Simulation summary

formula; symmetry; system; theory; formation energy [eV/atom]; expt.
rock-salt BaO; Fm-3m; no spin; r2SCAN; -2.8; BaO (Fm-3m): formation enthalpy -558.2 kJ/mol (298 K)
ErBiO₃ (erbium bismuth oxide); Ibca; non-spin-polarized; r2SCAN; -2.5; -
Mn₃ClF₅; Cmmm; -; r²SCAN+U; -2.7; -
BaGe (barium germanide); Pnma; -; r²SCAN+rVV10; -0.7; -
Na2Zn3; R-3m; -; r2SCAN; 0.0; -
Sc₂VO₅ (scandium vanadium oxide); P1; -; r²SCAN+U; -3.4; -
In₈CrSi₇O₂₈; Cm; -; B3LYP; -2.4; -
WCd₃Zn₄Sn₈Sb₁₆; I4̄; -; r²SCAN+rVV10; 0.0; -